Calculated properties

According to optB88-vdW//rev-vdW-DF2, Co(CH<sub>2</sub>CHCH)(CO)<sub>3</sub>(ads) → Co(CO)<sub>3</sub>(ads) + CH<sub>2</sub>CHCH(ads) on CoSi<sub>2</sub>(111) with Si termination (remark: the same calculation in rev-vdW-DF2 missed its lab check; further bonds break past the saddle) has a reaction barrier measured from the adsorbed reactant of 0.34 eV. According to optB88-vdW//rev-vdW-DF2, the reaction acac* → CH3C(O)CHC(CH2)O* + H* on Sc/Si-terminated ScSi(010) (axes c < a < b) (acac: acetylacetonate) (remark: the same calculation in rev-vdW-DF2 missed its lab check; the program warned about an electronic state) has a reaction barrier measured from the adsorbed reactant of 0.60 eV. According to rev-vdW-DF2, SiCl<sub>2</sub>I(ads) → SiClI(ads) + Cl(ads) on NiSi(111) with mixed Ni/Si termination (remark: this method missed its lab check) has a reaction barrier measured from the adsorbed reactant of 0.21 eV. At the r²SCAN+rVV10//rev-vdW-DF2 level, C<sub>2</sub>H<sub>5</sub>(ads) → CH<sub>3</sub>(ads) + CH<sub>2</sub>(ads) on Al<sub>3</sub>Ti(110) with Al termination (remark: the same calculation in rev-vdW-DF2 missed its lab check) shows a reaction barrier measured from the adsorbed reactant of 1.63 eV. At the optB88-vdW//rev-vdW-DF2 level, the reaction SiO* → O* + Si* on Si-terminated Mo3Si(110) (remark: the same calculation in rev-vdW-DF2 missed its lab check) shows a reaction barrier measured from the adsorbed reactant of 0.72 eV and an energy of the activated complex relative to the reactant in the gas phase of -1.80 eV. At the rev-vdW-DF2 level, H atom transfer from adsorbed CH<sub>3</sub>CH<sub>2</sub>CH<sub>2</sub> to the Si-terminated TaSi<sub>2</sub>(10-12) surface, leaving CH<sub>3</sub>CHCH<sub>2</sub>* (remark: this method missed its lab check) shows a reaction barrier measured from the adsorbed reactant of 1.08 eV. According to rev-vdW-DF2, the reaction Hdmap* → dmap* + H* on Al-terminated θ-CuAl2(001) (Hdmap: 1-dimethylamino-2-propanol, dmap: 1-dimethylamino-2-propoxide) (remark: this method missed its lab check) has a reaction barrier measured from the adsorbed reactant of 0.24 eV and an energy of the activated complex relative to the reactant in the gas phase of -1.03 eV. According to r²SCAN+rVV10//rev-vdW-DF2, Cl atom transfer from adsorbed AlHCl<sub>2</sub> to the Al-terminated RuAl(100) surface, leaving AlHCl* (remark: the same calculation in rev-vdW-DF2 missed its lab check) has a reaction barrier measured from the adsorbed reactant of 0.92 eV and an energy of the activated complex relative to the reactant in the gas phase of -1.82 eV. At the RPBE//rev-vdW-DF2 level, the surface reaction SiCl<sub>2</sub>N(CH<sub>3</sub>)<sub>2</sub>(a) → N(CH<sub>3</sub>)<sub>2</sub>(a) + SiCl<sub>2</sub>(a) over Si-terminated PtSi(011) (axes b < a < c) shows a reaction barrier measured from the adsorbed reactant of 0.88 eV. At the rev-vdW-DF2 level, Ta(CH<sub>3</sub>)Br<sub>4</sub>(ads) → TaBr<sub>4</sub>(ads) + CH<sub>3</sub>(ads) on Al<sub>3</sub>Ta(110) with Al termination (remark: this method missed its lab check) shows a reaction barrier measured from the adsorbed reactant of 0.30 eV. At the r²SCAN+rVV10//rev-vdW-DF2 level, the reaction Ni(Me-amd)* → Ni(CH3NC(CH2)NCH3)* + H* on Si-terminated NiSi2(111) (Me-amd: N,N'-dimethylacetamidinate) (remark: the same calculation in rev-vdW-DF2 missed its lab check) shows a reaction barrier measured from the adsorbed reactant of 1.57 eV. At the optB88-vdW//rev-vdW-DF2 level, the reaction cyclo[CH(SiH2)CHCHCHCH]* → cyclo[CH(SiH)CHCHCHCH]* + H* on Si-terminated TiSi(210) (axes b < c < a) (remark: the same calculation in rev-vdW-DF2 missed its lab check) shows a reaction barrier measured from the adsorbed reactant of 0.37 eV. According to RPBE//rev-vdW-DF2, the reaction Co(Me-amd)2* → Co(Me-amd)* + Me-amd* on Al/Co-terminated CoAl(110) (Me-amd: N,N'-dimethylacetamidinate) (remark: DFT didn't follow the whole path) has a reaction barrier measured from the adsorbed reactant of 0.21 eV and an energy of the activated complex relative to the reactant in the gas phase of -0.50 eV. According to rev-vdW-DF2, the reaction Mo(CH3NCH2)(N(CH3)2)3* → Mo(N(CH3)2)3* + CH3NCH2* on Si-terminated tetragonal MoSi2(112) (remark: this method missed its lab check; the saddle has no imaginary mode on a rigid slab; the surface itself rearranges) has a reaction barrier measured from the adsorbed reactant of 0.63 eV. At the optB88-vdW//rev-vdW-DF2 level, Ta(NH<sub>2</sub>)Cl<sub>2</sub>(ads) → Ta(NH<sub>2</sub>)Cl(ads) + Cl(ads) on ε-TaN(10-11) (N termination) (remark: the same calculation in rev-vdW-DF2 missed its lab check) shows a reaction barrier measured from the adsorbed reactant of 0.14 eV. At the optB88-vdW//rev-vdW-DF2 level, the dissociation of adsorbed MoO(NH)(OH) into adsorbed Mo(NH)(OH) and O on Mo/N-terminated β-Mo<sub>2</sub>N(001) (remark: the same calculation in rev-vdW-DF2 missed its lab check) shows a reaction barrier measured from the adsorbed reactant of 0.87 eV. At the rev-vdW-DF2 level, the elementary step cyclo[CH(SiH<sub>3</sub>)CHCHCHCH]* ⟶ cyclo[CH(SiH<sub>2</sub>)CHCHCHCH]* + H* on the Ru/Si-terminated (110) facet of RuSi in the CsCl structure (remark: this method missed its lab check; it probably has a faster way to split) shows a reaction barrier measured from the adsorbed reactant of 0.27 eV and an energy of the activated complex relative to the reactant in the gas phase of -2.20 eV. At the rev-vdW-DF2 level, the reaction CH3CH2CH3* → CH3CH2CH2* + H* on Co/Si-terminated CoSi(100) (remark: this method missed its lab check) shows a reaction barrier measured from the adsorbed reactant of 0.71 eV and an energy of the activated complex relative to the reactant in the gas phase of 0.23 eV. According to optB88-vdW//rev-vdW-DF2, RhCl(CO)<sub>2</sub>* → RhCl(CO)* + CO* on Rh(111) precovered with 11.9 H atoms/nm² (1.01 nm² surface supercell) (remark: the same calculation in rev-vdW-DF2 missed its lab check on clean surfaces' barriers) has a reaction barrier measured from the adsorbed reactant of 0.19 eV, an energy of the activated complex relative to the reactant in the gas phase of -2.59 eV and a transition-state destabilisation relative to the clean surface, both energies referenced to the gas (positive = less stable) of 0.67 eV. At the optB88-vdW//rev-vdW-DF2 level, the reaction Ru(cyclo[CH2CHCHCHCHCH])(cymene)* → Ru(cymene)* + cyclo[CH2CHCHCHCHCH]* on Ru(10-11) (cymene: p-cymene) (remark: the same calculation in rev-vdW-DF2 missed its lab check; the barrier may be too low, as DFT didn't follow the whole path; the barrier may be far too high, as the path may not begin at the reactant's lowest pose) shows a reaction barrier measured from the adsorbed reactant of 0.71 eV. According to optB88-vdW//rev-vdW-DF2, the dissociation step *CH<sub>3</sub>N(CH<sub>3</sub>)NH → *N(CH<sub>3</sub>)<sub>2</sub> + *NH on the (100) facet of TiN terminated by both N and Ti (remark: the same calculation in rev-vdW-DF2 missed its lab check) has a reaction barrier measured from the adsorbed reactant of 0.87 eV. At the r²SCAN+rVV10//rev-vdW-DF2 level, the CNH<sub>2</sub>* → NH<sub>2</sub>* + C* step on silicon-terminated C54-TiSi<sub>2</sub>(111) (remark: the same calculation in rev-vdW-DF2 missed its lab check) shows a reaction barrier measured from the adsorbed reactant of 0.56 eV. According to r²SCAN+rVV10//rev-vdW-DF2, the CH<sub>3</sub>CH(O)CH<sub>2</sub>NCH<sub>2</sub>* → CH<sub>3</sub>CH(O)CH<sub>2</sub>NCH* + H* step on the Ni-terminated δ-Ni<sub>2</sub>Si(100) slab (axes b < a < c) (remark: the same calculation in rev-vdW-DF2 missed its lab check) has a reaction barrier measured from the adsorbed reactant of 0.36 eV. According to optB88-vdW//rev-vdW-DF2, the reaction NH3* → NH2* + H* on Al/Sc-terminated Al3Sc(111) (remark: the same calculation in rev-vdW-DF2 missed its lab check) has a reaction barrier measured from the adsorbed reactant of 1.25 eV and an energy of the activated complex relative to the reactant in the gas phase of 0.20 eV. At the r²SCAN+rVV10//rev-vdW-DF2 level, the reaction Al(C2H5)Cl2* → AlCl2* + C2H5* on Al/Ir-terminated IrAl(110) (remark: the same calculation in rev-vdW-DF2 missed its lab check; an earlier saddle may be higher) shows a reaction barrier measured from the adsorbed reactant of 0.13 eV and an energy of the activated complex relative to the reactant in the gas phase of -2.14 eV. At the optB88-vdW//rev-vdW-DF2 level, Si<sub>2</sub>H<sub>6</sub>* dissociation to 2 SiH<sub>3</sub>* on Mo(110) pre-covered with 5.3 Cl atoms/nm² (1.12 nm² surface supercell) (remark: the same calculation in rev-vdW-DF2 missed its lab check on clean surfaces' barriers; an adsorbate has partly split; it may split as it lands; the layer rearranges into a higher form than its reference, and a lower one may exist) shows a reaction barrier measured from the adsorbed reactant of 0.42 eV. According to rev-vdW-DF2, the dissociation of adsorbed OOH into adsorbed O<sub>2</sub> and H on W(110) (remark: this method missed its lab check; only an estimate, as no saddle converged; the top lies below the separated reactants or products) has a reaction barrier measured from the adsorbed reactant of -0.02 eV. At the optB88-vdW//rev-vdW-DF2 level, the reaction AlBrCl* → AlCl* + Br* on Al-terminated γ-TiAl(110) (remark: the same calculation in rev-vdW-DF2 missed its lab check) shows a reaction barrier measured from the adsorbed reactant of 0.26 eV. At the rev-vdW-DF2 level, the reaction SiBr2Cl2* → SiBr2Cl* + Cl* on Si-terminated tetragonal WSi2(112) (remark: this method missed its lab check; a lower path, on which other bonds change too, may exist) shows a reaction barrier measured from the adsorbed reactant of 0.66 eV and an energy of the activated complex relative to the reactant in the gas phase of 0.17 eV. At the RPBE//rev-vdW-DF2 level, the reaction CCHCHCHC* → CCHCHCC* + H* on Cu(111) (remark: a much lower path may exist) shows a reaction barrier measured from the adsorbed reactant of 1.92 eV. At the RPBE//rev-vdW-DF2 level, the reaction Rh(acac)(CO)2* → Rh(CO)2* + acac* on Si-terminated MnP-type RhSi(011) (axes b < a < c) (acac: acetylacetonate) (remark: the top lies below the separated reactants or products) shows a reaction barrier measured from the adsorbed reactant of -0.02 eV and an energy of the activated complex relative to the reactant in the gas phase of -0.93 eV. At the RPBE//rev-vdW-DF2 level, the reaction CH2C* → CHC* + H* on Al/Rh-terminated RhAl(110) shows a reaction barrier measured from the adsorbed reactant of 1.05 eV.